Calculated properties

We ran ωB97M-V/C-PCM//B3LYP-D4 on Ge-Si bond oxidation in SiGe (modeled as a Ge(OH)$_{3}$-SiH$_{3}$ cluster) by peracetic acid (PAA) in aqueous solution (3 extra explicit H2O, [etchant] = 1 M, multistep oxidation pathway) (remark: this method missed its lab check; in ωB97M-V/SMD it lies below a neighboring minimum, so is no barrier from that side) and found that its TS3 free energy vs. free reactants (Ge-Si bond rupture, 25 °C) is 66.5 kJ/mol.

We ran RPBE on Mo migration by the vacancy mechanism in Cu (Fm-3m) (path: the lowest for long-range travel, on Cu's site, paired with a vacancy of Cu) (remark: a rival form or path lies close; the same calculation in PBEsol missed its lab check) and found that its ΔP$_{min}$, lowest principal value of the transition-state elastic dipole tensor less the orientational average of the ground-state one (P > 0 for expansion) is -5.1 eV, its intermediate principal value of the saddle-point elastic dipole tensor relative to the orientation-averaged ground state (positive = expansive) is 0.5 eV and its largest principal value of the saddle-point elastic dipole tensor relative to the orientationally averaged ground-state dipole tensor (positive for lattice expansion) is 4.5 eV.

We ran unimolecular rate theory on ωB97M-V//PBE0-D3(BJ) on gaseous Ni(CH2CHCH2)Cp (10 Pa in N$_{2}$ carrier gas at 100 Pa) (remark: this method missed its lab check on main-group rates; the fastest channel needs a change of spin, so may be far slower) and found that its log10 of an upper bound on the total one-step unimolecular decomposition rate in s⁻¹ at 100 °C is -14.5, its log10 of an upper bound on the total one-step unimolecular decomposition rate in s⁻¹ at 200 °C is -7.3, its log10 of an upper bound on the total one-step unimolecular decomposition rate in s⁻¹ at 300 °C is -2.6, its log10 of an upper bound on the total one-step unimolecular decomposition rate in s⁻¹ at 400 °C is 0.7 and its temperature at which the upper bound on the total single-step unimolecular decomposition rate constant reaches 0.01 s⁻¹ is 315 °C.

We ran transition-state theory on r2SCAN+rVV10 on the reaction HfCp(NMe2)3 → C11H22HfN3* + H* (by C-H scission; HfCp(NMe2)3 = (cyclopentadienyl)tris(dimethylamido)hafnium) at a full inhibitor layer of 1,2,4-triazole (bound by triazole → C2H3N3*; 2.7 per nm²) on bare W(110) (1.48 nm² cell, gas at 10 Pa) (remark: not checked against measurements; a product has no bond to the surface, and might desorb; with estimated vibrations) and found that its log k$_{b}$ (base 10, backward reaction, s⁻¹) at 250 °C is 11.5.

When a free-standing (101) film of 4 cation layers cut from polar orthorhombic (Pca21) ZrO2 (polar axis c, with 3 H2O taken up on each face and 1 × (H⁺ taken off on the positive face and H⁺ added on the negative face) per 37 Å² cell) is calculated with one-shot HSE06 on r2SCAN+rVV10 orbitals and geometries (remark: not checked against measurements; sensitive to the arrangement of H; the k-mesh can miss a band edge), the ionization energy at the positive polar face is 6.35 eV, the ionization potential of the negatively polarized surface is 6.70 eV, the E$_{ea}$ (positively polarised face) is 0.88 eV, the electron affinity (negative polarization face) is 1.23 eV and the computed bandgap energy (counting any surface states) is 5.47 eV.

When the reaction Mg(acac)* + F* → Mg vacancy + MgF(acac)(g) at a top Mg atom (originally bonded to 5 F) on MgF2(110) (1.58 nm² cell) is calculated with rev-vdW-DF2//r2SCAN+rVV10 (remark: not checked against measurements), the energy required for desorption of the etch product is 4.89 eV.

When a Zn atom (bonded to 4 O at 1.91 to 2.03 Å) in amorphous InGaZnO_x (In/Ga/Zn molar ratio 1/3/6) (quenched structure 4, no defects) is calculated with r2SCAN with semicore states (remark: such values missed their lab check; a learned potential made the glass), the QCC C_Q for Zn-67 is 24.7 MHz.

When a surface Al atom (bonded to 6 Ru and 3 Al, and to Ta of the adsorbate; 0.1 Å below the adsorbate-free surface's top heavy atom) beside reacted Ta(NMe2)5 (split into C8H24N4Ta (on Al and Ru), C2H5N (on Al and Ru) and H (on Ru)) on clean RuAl(110) (surface concentration Γ = 1.00 nm⁻²) is calculated with r2SCAN+rVV10 (remark: other products may be lower), the minimum bond distance r$_{min}$(Al–Ru) is 2.50 angstrom, the distance from Al to its farthest bonded Ru neighbor is 2.62 angstrom, the lower end of the Al–Al bond-length range is 2.84 angstrom, the longest Al-Al bond distance is 2.94 angstrom and the aluminum–tantalum bond distance to the adsorbate is 3.09 angstrom.